| Formula | Symmetry | Case | Theory | Volume [Å³/atom] |
|---|---|---|---|---|
| Fe3Co3Si4 | C2/m | - | DFT-r2SCAN | 10.5 |
| LiPd3 | Cmmm | - | DFT-PBEsol | 14.0 |
| Ba2BeBiN | P2_1/m | - | r2SCAN+rVV10 | 34.1 |
| CsLu2F7 | R-3m | - | DFT-r2SCAN | 16.1 |
| LiWN2 | R3m | - | DFT-r2SCAN | 9.7 |
| Na3AuTe | P4/nmm | - | DFT-r2SCAN | 27.9 |
| Sr3Mn2Sb2Te2 | R3m | - | DFT-r2SCAN | 32.6 |
| CaNi2Ga3 | Cmcm | - | DFT-r2SCAN | 16.1 |
| UMn4P2 | P4_2/mnm | - | DFT-PBE | 13.2 |
| Hf5V2O13 | Cm | - | DFT-PBE | 13.7 |
| UIrSn2 | C2/m | - | DFT-PBE | 23.6 |
| CsCrO3Cl (caesium chlorochromate) | R3m | no spin | r2SCAN+U | 27.5 |